Calculated properties

When the (11-20) facet of indium gallium phosphide In4GaP5 (R3m, rhombohedral) (4.1-Å-thick slab) is calculated with GGA-PBEsol, the calculated band-gap energy is 1.74 eV. Measurements on bulk Ga0.2In0.8P (alloy, F-43m) find a band gap of 1.54 eV (single crystal, 300 K, direct, absorption).